monoclinic Pd$_8$NbTa$_2$ (C2/m, No. 12) by DFT-r2SCAN → mean Bader atomic volume of tantalum 13.0 Å³, mean Bader atomic volume of niobium 13.1 Å³, mean Bader atomic volume of palladium 16.5 Å³